RPBE predicts that a (001)-oriented Mn2Co5Ir13 surface (space group Cm, #8) has an O adsorption energy (RPBE) of 0.58 eV, a N adsorption energy (RPBE) of -0.40 eV and a RPBE adsorption energy of N relative to that of O of -0.98 eV.
RPBE gives the (001) surface of Ni2Pt4AgAu3 (space group C2/m) (slab: large) an O adsorption energy (RPBE) of 2.72 eV, a ΔE_ads(OOH) at the RPBE level of 4.36 eV and a difference in adsorption energy (O minus OOH) calculated with the RPBE functional of -1.64 eV.
RPBE predicts that the (112) surface of Co6GeSi (space group P4/mmm) has an O adsorption energy (RPBE) of 0.01 eV.
RPBE predicts that a (100)-oriented W2GaGeSi2 surface (space group Aem2, #39) (slab: large) has an O adsorption energy (RPBE) of -0.80 eV.
RPBE predicts that the (100) surface of K2Pt2In (space group Immm) (remark: relaxed again to a volume 11% larger than its try's) has an O adsorption energy (RPBE) of 0.94 eV, a ΔE_ads(CO) at the RPBE level of -1.20 eV and a difference in adsorption energy (O minus CO) calculated with the RPBE functional of 2.15 eV.
RPBE gives the (001) surface of Mn2FeRh2Pd2Pb (space group Pmmn) an O adsorption energy (RPBE) of 0.88 eV.
RPBE predicts that a (110)-oriented Mn4Pt5 surface (space group I4/mmm, #139) (remark: relaxed again to a volume 13% larger than its try's) has an O adsorption energy (RPBE) of 0.74 eV, a ΔE_ads(CO) at the RPBE level of -0.59 eV and a difference in adsorption energy (O minus CO) calculated with the RPBE functional of 1.34 eV.
RPBE gives TaPt4Zn3 (space group P4/mmm) (remark: +0.78 eV on another face) an O adsorption energy (RPBE) of -1.46 eV.
RPBE gives a (111)-oriented L12 TaAl3 surface an O adsorption energy (RPBE) of -0.97 eV.
RPBE gives a (100)-oriented PrNi2Sb2 surface (space group P4/nmm, #129) an O adsorption energy (RPBE) of -1.14 eV, a ΔE_ads(CO) at the RPBE level of -1.55 eV and a difference in adsorption energy (O minus CO) calculated with the RPBE functional of 0.41 eV.
RPBE gives the (010) surface of V3Ni13Cu2 (space group Cmmm) an O adsorption energy (RPBE) of -0.05 eV, a ΔE_ads(CO) at the RPBE level of -1.49 eV and a difference in adsorption energy (O minus CO) calculated with the RPBE functional of 1.44 eV.
RPBE gives a (111)-oriented CrB-type MnB surface an O adsorption energy (RPBE) of -0.60 eV.
RPBE gives a (0001)-oriented MoRu7 surface (space group P-6m2, #187) an O adsorption energy (RPBE) of -0.81 eV, a C adsorption energy (RPBE) of 1.05 eV and a RPBE adsorption energy of C relative to that of O of 1.86 eV.
RPBE predicts that a (10-1)-oriented CsRh3O6 surface (space group C2/m, #12) has an O adsorption energy (RPBE) of 1.68 eV, a Cl adsorption energy (RPBE) of -0.74 eV and a RPBE adsorption energy of O relative to that of Cl of 2.42 eV.
RPBE gives a (010)-oriented eta-AuSn4 surface (space group Ccce, #68) an O adsorption energy (RPBE) of 0.59 eV, a ΔE_ads(CO) at the RPBE level of 0.03 eV and a difference in adsorption energy (O minus CO) calculated with the RPBE functional of 0.56 eV.
RPBE predicts that the (0001) surface of Pt6Ag9F2 (space group P-31m) has an O adsorption energy (RPBE) of 3.87 eV, a ΔE_ads(OOH) at the RPBE level of 4.65 eV and a difference in adsorption energy (O minus OOH) calculated with the RPBE functional of -0.78 eV.
RPBE gives a (0001)-oriented Ge2Se3 surface (space group R-3m, #166) (slab: large) an O adsorption energy (RPBE) of 2.34 eV, a ΔE_ads(OOH) at the RPBE level of 4.06 eV and a difference in adsorption energy (O minus OOH) calculated with the RPBE functional of -1.72 eV.
RPBE predicts that a (001)-oriented MnNi15Cu4 surface (space group P-1, #2) has an O adsorption energy (RPBE) of 0.13 eV, a ΔE_ads(CO) at the RPBE level of -1.53 eV and a difference in adsorption energy (O minus CO) calculated with the RPBE functional of 1.66 eV.
RPBE predicts that a (0001)-oriented Ni2AsTe2 surface (space group P63/mmc, #194) (slab: large) has an O adsorption energy (RPBE) of 2.14 eV, a ΔE_ads(OH) at the RPBE level of 1.29 eV and a difference in adsorption energy (O minus OH) calculated with the RPBE functional of 0.85 eV.
RPBE gives Li5Rh3In8 (space group Pm-3m, #221) an O adsorption energy (RPBE) of -0.44 eV, a ΔE_ads(CO) at the RPBE level of -1.32 eV and a difference in adsorption energy (O minus CO) calculated with the RPBE functional of 0.87 eV.
RPBE gives a (001)-oriented Pd3B surface (space group Pnma, #62) an O adsorption energy (RPBE) of -0.22 eV, a ΔE_ads(CO) at the RPBE level of -0.99 eV and a difference in adsorption energy (O minus CO) calculated with the RPBE functional of 0.77 eV.
RPBE gives Sc3ZrP4 (space group C2/m) an O adsorption energy (RPBE) of 0.41 eV.
RPBE predicts that a (001)-oriented Co2NiPt4Au2 surface (space group C2/m, #12) (slab: large) has an O adsorption energy (RPBE) of 2.37 eV, a ΔE_ads(OOH) at the RPBE level of 4.28 eV and a difference in adsorption energy (O minus OOH) calculated with the RPBE functional of -1.91 eV.
RPBE gives LiThCu4 (space group F-43m) an O adsorption energy (RPBE) of -1.67 eV.